Simulation summary

We ran rev-vdW-DF2 on r²SCAN+rVV10 geometries on single Cu atom on free-standing monolayer 1H-WSe₂ with a V_WSe3 vacancy complex (one W and three neighbouring Se, cut from the upper face) (remark: not checked against measurements; leaving the opening costs more) and found that its penetration barrier from above, relative to the landing site is 0.00 eV.
When a Xe atom (no bond to the surface) of reacted XeF2 (split into Xe (with no bond to the surface), F (on Si) and HF (with H from the slab, with no bond to the surface)) on Si(111), with one H on each top Si atom (coverage 0.87 per nm²) is calculated with PBEsol ΔSCF on r²SCAN+rVV10 geometries (remark: not checked against measurements; other products may be lower), the Xe 3d5/2 binding energy shift relative to Xe bonded to 2 F in gas-phase XeF₂ is -4.36 eV.